SnReS2Se2 (space group P3m1), -3% biaxial (0001) strain at constant perpendicular cell length
functional: r2SCAN+D3(BJ)
mean NN distance: 2.522 Å
smallest first-neighbour distance of sulfur: 2.393 Å
first-shell S bond distance (max.): 2.538 Å